DFT results

Compound; Space group; Functional; Remark; Result; lab value
monoclinic Al₂O₃ (100) deposited on monoclinic Ga₂O₃ (100); -; r²SCAN+rVV10 with HSE06 band edges; -; "valence band step from Ga₂O₃ to Al₂O₃ 0.484 eV; conduction band step from Ga₂O₃ to Al₂O₃ 2.95 eV"; "the interface of Ga2O3 with Al2O3: conduction band offset = 1.65 eV (Al2O3's edge is the higher, film on (-201) Ga2O3, XPS); the interface of Ga2O3 with Al2O3 (γ): valence band offset = 0.74 eV (Ga2O3's edge is the higher, film, γ-Al2O3 on β-Ga2O3, XPS)"
cubic MgS (100) deposited on tetragonal TlSe (110); -; r²SCAN+rVV10 with HSE06 band edges; -; "valence band step from TlSe to MgS -1.45 eV; conduction band step from TlSe to MgS 1.86 eV"; -
cubic Fe (100)/anti-K2NiF4-type Ca₄Bi₂O (001); -; r²SCAN+rVV10 with HSE06 band edges; this method failed a lab check: a barrier's change between two metals on one substrate; "n-type Schottky barrier 0.403 eV; p-type Schottky barrier 0.520 eV"; -
pyrochlore-type La₂Zr₂O₇ (110) with an orthorhombic YF₃ (010) overlayer; -; r²SCAN+rVV10; -; "work of separation W_sep 0.742 J/m^2; minimum distance across the interface d_min 2.19 angstrom; dipole-induced potential shift at the interface 0.998 eV"; -
P-3m1 SnS2(0001) on F-43m BN(110); -; r²SCAN+rVV10 with HSE06 band edges; -; "valence band step from BN to SnS₂ 0.681 eV; conduction band step from BN to SnS₂ -2.83 eV"; -
tetragonal HgCdTe₂ (100) [zincblende (110)] with an orthorhombic LaScO₃ (100) overlayer; -; r²SCAN+rVV10; -; "work of separation W_sep 0.457 J/m^2; minimum distance across the interface d_min 2.20 angstrom; dipole-induced potential shift at the interface -0.551 eV"; -
Pd₄InSn; Pmc2₁, no. 26; r²SCAN; -; bulk modulus K 145 GPa; -
Hf₄AlC₃; P6₃/mmc, no. 194; r²SCAN; -; "lattice mismatch strain on AlN(0001) (best symmetry-preserving match) 5.5 %; minimum matching area on AlN(0001) within 2% lattice mismatch 109 Å²; in-plane strain for the best simple symmetry-conserving match to (0001)-oriented AlN 5.5 %; lattice mismatch strain with the AlN(0001) substrate at the best simple match 5.5 %"; -
Sr(BF₄)₂ (strontium tetrafluoroborate); P4̄n2, no. 118; r²SCAN; -; net magnetic moment μ 0.0 μ_B/atom; -
P63/mmc AuSn(0001) on Pnma MoO3(100); -; r²SCAN+rVV10; this method failed a lab check: work of separation; work of separation W_sep 0.738 J/m^2; -
hexagonal PtSn (101̄1) with an α-Ta (100) overlayer, lattice match 4; -; r²SCAN+rVV10; -; "work of separation W_sep 4.27 J/m^2; minimum distance across the interface d_min 2.61 angstrom; work function difference (Ta minus PtSn) -0.911 eV"; -
amorphous Y₀.₈Hf₀.₂O₀.₉₇N₀.₄₂/4H-SiC heterojunction; -; dielectric-dependent PBE0; a learned potential made the glass; calculated band-gap energy of the gate insulator 3.96 eV; -